Computed values

| formula | space group | system | functional | result |
|---|---|---|---|---|
| Ni5GaSe2 | I4/mmm | nanosheet, 1L | vdW-DF-cx | DOS near E_F (about ±0.2 eV) 0.498 states/eV per atom |
| MoPt2Cu | P4/mmm | - | DFT-PBEsol | DOS near E_F (about ±0.2 eV) 0.546 states/eV per atom; average Fermi velocity 5.295 10⁵ m/s; G_VRH 121.2 GPa; Hill-averaged Young's modulus 313.6 GPa; elastic modulus C11 460.1 GPa; elastic modulus C12 118.6 GPa |
| HfPo | P63/mmc | - | DFT-r2SCAN | DOS near E_F (about ±0.2 eV) 0.323 states/eV per atom |
| ZrCd | P4/nmm | (110) face, slab thickness = 4.3 Å | r2SCAN+rVV10 | DOS near E_F (about ±0.2 eV) 1.084 states/eV per atom |
| Z-phase TaCrN | P4/nmm | - | DFT-PBEsol | DOS near E_F (about ±0.2 eV) 0.363 states/eV per atom; G_VRH 186.4 GPa; Hill-averaged Young's modulus 469.5 GPa; elastic modulus C11 615.9 GPa; elastic modulus C12 271.3 GPa; elastic modulus C13 154.6 GPa |
| PdNi2P | Cmcm | (001) face, slab thickness = 13.0 Å | DFT-r2SCAN | DOS near E_F (about ±0.2 eV) 0.530 states/eV per atom |
| Zr4CrZn3 | P4/mmm | (110) face, slab thickness = 6.9 Å | DFT-HSE06 | DOS near E_F (about ±0.2 eV) 0.494 states/eV per atom; largest on-site spin moment 3.510 μ_B |
| RuB2 | - | film, in (110) orientation,, thickness ~7 Å, C replacing the outermost B atoms | DFT-HSE06 | DOS near E_F (about ±0.2 eV) 0.199 states/eV per atom |